First-principles data

Q: What does HSE06@PBE give for tetragonal Hf3ZrO8 [P-4m2]?
A: The theoretical Eg is 6.3 eV.

Task: estimate the PBEsol result for Zn2Sn2C3 [R3m].
Answer: formation energy 0.9 eV/atom

Q: What does LDA give for orthorhombic CaCO3 [Pnma] ((001) plane strained biaxially by +1.6%, remaining dimensions unchanged)?
A: The electron band mass is 1.30 m₀.

Task: estimate the optB86b-vdW result for monoclinic W4As3Te2Cl3 [Pm] (remark: doubtful: it includes the strain energy of another functional's geometry).
Answer: formation energy -0.1 eV/atom